Within HSE06-D3(BJ)//r²SCAN+rVV10, MoCl5 adsorbed on a full inhibitor layer of bis(dimethylamino)dimethylsilane (bound by SiMe2(NMe2)2 + H* → SiC4H12N* + C2H7N; 2.0 per nm²) on non-crystalline TiO$_2$ with 4.1 surface OH groups per square nanometer (1.46 nm² cell) (remark: not checked against measurements; its electronic state is in doubt; one patch of a glass that a learned potential made; the adsorbed precursor is ionized, so this holds only at about one per cell) is found to have a molecular adsorption energy (negative if bound) of -0.88 eV.

Within HSE06-D3(BJ)//r²SCAN+rVV10, Mo(CO)6 adsorbed on Si(100)-2×1:H, with a single H on every dimer atom (1.18 nm² cell) (remark: not checked against measurements) is found to have a molecular adsorption energy (negative if bound) of -0.55 eV.

Methylsilane adsorbed on amorphous Si$_2$N$_2$O (1.7 NH$_2$/nm², 3.4 OH/nm², 3.4 NH/nm²) (1.18 nm² cell) was studied in ωB97M-V//r²SCAN+rVV10 (remark: not checked against measurements; one patch of a glass that a learned potential made; the slab has a lower form), where its molecular adsorption energy (negative if bound) equals -0.44 eV.

Within rev-vdW-DF2//r²SCAN+rVV10, ethanol adsorbed on Cu2O(100) with 5.6 bridging OH per nm² (a model of copper's native oxide) (1.43 nm² cell) (remark: not checked against measurements) is found to have a molecular adsorption energy (negative if bound) of -0.67 eV.

MoO2Cl2 adsorbed on a full inhibitor layer of pyridine (bound by pyridine → C5H4N* + ½ H2; 4.7 per nm²) on clean W(110) surface (1.48 nm² cell) was studied in rev-vdW-DF2//r²SCAN+rVV10 (remark: not checked against measurements; it binds more strongly between the inhibitors; the adsorbed precursor is ionized, so this holds only at about one per cell), where its molecular adsorption energy (negative if bound) equals -0.83 eV.

H2 adsorbed on a full inhibitor layer of acetic acid (bound by AcOH → C2H3O* + O* + ½ H2; 3.9 per nm²) on clean Mo(110) surface (1.54 nm² cell) was studied in RPBE//r²SCAN+rVV10 (remark: r2SCAN+rVV10 missed its lab check on layers' densities and losses), where its molecular adsorption energy (negative if bound) equals 0.04 eV.

H2 adsorbed on a full inhibitor layer of pyrrole (bound by pyrrole + OH* → C4H4N* + H2O; 2.7 per nm²) on non-crystalline Al$_2$O$_3$ with 7.2 surface OH groups per square nanometer (1.11 nm² cell) was studied in r²SCAN+rVV10 (remark: this method missed its lab check on layers' densities and losses; one patch of a glass that a learned potential made; the slab has a lower form), where its molecular adsorption energy (negative if bound) equals -0.12 eV.

Ge2H6 adsorbed on Si0.5Ge0.5(100)-(2×1), with one Cl on each dimer atom (1.22 nm² cell) was studied in r²SCAN+rVV10 (remark: not checked against measurements; a lower, reacted state exists; one random arrangement of the alloy), where its molecular adsorption energy (negative if bound) equals -0.25 eV.

Bis(ethylbenzene)molybdenum adsorbed on amorphous SiO2 with 4.1 OH per nm² (1.45 nm² cell) was studied in ωB97M-V//r²SCAN+rVV10 (remark: not checked against measurements; one patch of a glass that a learned potential made; the slab has a lower form), where its molecular adsorption energy (negative if bound) equals -1.36 eV.

Bis(acetylacetonato)dioxomolybdenum adsorbed on a full inhibitor layer of acetylacetone (enol) (bound by Hacac + NH2* → C5H7O2* + NH3; 3.4 per nm²), less one molecule per cell, on amorphous Si$_3$N$_4$ with 4.3×10¹⁴ cm⁻² NH$_2$ and 4.3×10¹⁴ cm⁻² NH (1.16 nm² cell) was studied in ωB97M-V//r²SCAN+rVV10 (remark: not checked against measurements; crowded by its periodic images; one patch of a glass that a learned potential made; the slab has a lower form), where its molecular adsorption energy (negative if bound) equals -1.17 eV.

Trichloro(cyclopentadienyl)hafnium adsorbed on amorphous MoO$_3$ with 4.1 OH/nm² (model of the native oxide on Mo) (1.46 nm² cell) was studied in optB88-vdW//r²SCAN+rVV10 (remark: not checked against measurements; one patch of a glass that a learned potential made), where its molecular adsorption energy (negative if bound) equals -1.21 eV.

Within r²SCAN+rVV10, tetrakis(dimethylamido)hafnium adsorbed on a full inhibitor layer of pyridine (bound by pyridine → C5H4N* + H*; 3.8 per nm²) on bare C54-TiSi2(001) (1.57 nm² cell) (remark: not checked against measurements; the slab has a lower form) is found to have a molecular adsorption energy (negative if bound) of -0.74 eV.

MoCl5 adsorbed on a full inhibitor layer of ethanol (bound by EtOH + OH* → C2H5O* + H2O; 5.9 per nm²), less one molecule per cell, on non-crystalline HfO$_2$ with 6.7 surface OH groups per square nanometer (1.19 nm² cell) was studied in HSE06-D3(BJ)//r²SCAN+rVV10 (remark: not checked against measurements; its electronic state is in doubt; one patch of a glass that a learned potential made; the adsorbed precursor has a lower state, perhaps behind a barrier), where its molecular adsorption energy (negative if bound) equals -0.77 eV.

Within optB88-vdW//r²SCAN+rVV10, tricarbonyl(trimethylenemethane)ruthenium adsorbed on a full inhibitor layer of (dimethylamino)trimethylsilane (bound by SiMe3(NMe2) → SiC5H14N* + ½ H2; 2.0 per nm²) on clean Co(0001) surface (1.47 nm² cell) (remark: not checked against measurements; it binds more strongly between the inhibitors) is found to have a molecular adsorption energy (negative if bound) of -0.85 eV.

Within optB88-vdW//r²SCAN+rVV10, aniline adsorbed on GaN(0001), with OH on three in four of the top Ga atoms and H2O on the rest (1.05 nm² cell) (remark: not checked against measurements; the polar slab has an unscreened field; the slab has a lower form) is found to have a molecular adsorption energy (negative if bound) of -0.83 eV.

(benzene)(1,3-cyclohexadiene)ruthenium adsorbed on a full inhibitor layer of butanethiol (bound by BuSH → C4H9S* + ½ H2; 5.7 per nm²), less one molecule per cell, on clean Ru(0001) surface (1.57 nm² cell) was studied in rev-vdW-DF2//r²SCAN+rVV10 (remark: not checked against measurements), where its molecular adsorption energy (negative if bound) equals -0.55 eV.

MoF6 adsorbed on 4H-SiC(0001) with each outermost Si atom capped by a single OH (0.98 nm² cell) was studied in HSE06-D3(BJ)//r²SCAN+rVV10 (remark: not checked against measurements; an electron probably moves on adsorption; its electronic state is in doubt; on the hexagonally stacked one of this polytype's two terraces), where its molecular adsorption energy (negative if bound) equals -0.27 eV.

Within optB88-vdW//r²SCAN+rVV10, tetrakis(tert-butoxo)hafnium adsorbed on clean Cu(111) surface (1.48 nm² cell) (remark: not checked against measurements) is found to have a molecular adsorption energy (negative if bound) of -1.29 eV.

Ethanol adsorbed on model native oxide of W: a-WO$_3$, 4.1 OH nm⁻² (1.46 nm² cell) was studied in ωB97M-V//r²SCAN+rVV10 (remark: not checked against measurements; one patch of a glass that a learned potential made), where its molecular adsorption energy (negative if bound) equals -0.88 eV.

H2 adsorbed on hydroxylated monoclinic ZrO2(-111), with 4.5 bridging OH per nm², carrying the product of MoCl5 → MoCl4* + Cl* (1.33 nm² cell) was studied in HSE06-D3(BJ)//r²SCAN+rVV10 (remark: not checked against measurements; the precursor's own reaction is doubtful; the reference surface relaxed to a lower form), where its molecular adsorption energy (negative if bound) equals -0.15 eV.